DFT results

According to DFT (PBE), SiC [P3m1] has a calculated E_g (direct) of 2.854 eV. When SiC (cubic, F-43m) is measured, the smallest direct gap is 6.0 eV (300 K).
At the r2SCAN meta-GGA level, PbZrO3 [Pm-3m] (at 20 GPa) shows a calculated E_g (direct) of 2.921 eV.
At the SCAN level, a sheet of Ga4Se3S shows a calculated E_g (direct) of 2.684 eV.
At the DFT (PBE) level, HfZrSiO6 [P3m1, No. 156] shows a calculated E_g (direct) of 2.461 eV.